Simulation summary

MACE-MPA-0 (machine-learned potential) predicts that AgCuAl4 in P4/mmm, No. 123 has a formation energy of 0.11 eV per atom.
PET-OMat-S (machine-learned potential) gives TiWRuAg in P4mm, No. 99 a formation energy of 0.03 eV per atom.
LDA predicts that BaGaSnH in P3m1, No. 156 has a formation energy of -0.61 eV per atom.
LDA gives MoSeTe in P-6m2, No. 187 a formation energy of -0.48 eV per atom.